reaction of gaseous WCl6 with 5 SiH4(g) to give solid WSi2, 3 SiCl2(g) and 10 H2(g) by CCSD(T) with measured sublimation enthalpies and rev-vdW-DF2's formation energy of the solid -> heat of reaction at 298 K (ΔH) -1.79 eV
the reaction Rh(acac)(cod)(g) + BH3(g) → Rh(s) + BH2OC(CH3)(CHC(CH3)(O))(g) + 19/20 CHCCHCHCCH(g) + 23/10 CH4(g), acac: acetylacetonate, cod: 1,5-cyclooctadiene by ωB97M(2) with measured sublimation enthalpies (remark: the same calculation in ωB97M-V missed its lab check) -> heat of reaction at 298 K (ΔH) 0.78 eV